DFT results

Task: estimate the scalar-relativistic r²SCAN result for an isolated neutral Br–W atom pair (most stable electronic state found within the spin-unrestricted approach).
Answer: expectation value of S² (0.8 Å apart) 0.76, expectation value of S² (0.9 Å apart) 0.76, expectation value of S² (1 Å apart) 0.76, expectation value of S² (1.1 Å apart) 0.75, expectation value of S² (1.2 Å apart) 0.75 and expectation value of S² (1.3 Å apart) 0.75

Q: What does scalar-relativistic r²SCAN give for an isolated pair of neutral Lu and Au atoms (lowest electronic state found, spin-unrestricted)?
A: The expectation value of S² (1.6 Å apart) is 0.00, the expectation value of S² (1.8 Å apart) is 0.00, the expectation value of S² (2 Å apart) is 0.00 and the expectation value of S² (2.2 Å apart) is 0.00.

Task: estimate the scalar-relativistic r²SCAN result for an isolated Rh⁰–Rh⁰ atom pair (most stable electronic state found within the spin-unrestricted approach).
Answer: expectation value of S² (0.8 Å apart) 2.03, expectation value of S² (0.9 Å apart) 2.03, expectation value of S² (1 Å apart) 2.02, expectation value of S² (1.1 Å apart) 2.01, expectation value of S² (1.2 Å apart) 2.01 and expectation value of S² (1.3 Å apart) 2.01

Q: What does scalar-relativistic r²SCAN give for an isolated neutral Sr–In atom pair (most stable electronic state found within the spin-unrestricted approach)?
A: The expectation value of S² (2.2 Å apart) is 3.76, the expectation value of S² (2.4 Å apart) is 3.76, the expectation value of S² (2.6 Å apart) is 3.76 and the expectation value of S² (2.8 Å apart) is 3.76.